a regular Si atom (as a self-trapping site) near the interface of amorphous HfO2 on amorphous SiO2, 2.2 Å into the amorphous SiO2 from interface 1, at a site bonded to 4 O
functional: DFT-HSE06
remark: one site in one model; one charge is only metastable; this method missed its lab check
thermodynamic transition level ε(0/-1) relative to the valence band maximum of amorphous HfO2: 5.77 eV
thermodynamic transition level (0/-1), energy below the conduction band minimum of amorphous HfO2: -0.22 eV
thermodynamic transition level ε(0/-1) relative to the valence band maximum of amorphous SiO2: 6.58 eV
thermodynamic transition level (0/-1), energy below the conduction band minimum of amorphous SiO2: 0.89 eV

O-deficient site (V_O) with added H close to the a-HfO2/a-Al2O3 interface, 0.1 Å from interface 1 on the amorphous Al2O3 side
functional: TASK
remark: one site in one model; a metastable level in HSE06; the glass itself may hold the carrier; the same calculation in HSE06 missed its lab check
thermodynamic transition level ε(+1/0) relative to the valence band maximum of amorphous HfO2: 5.19 eV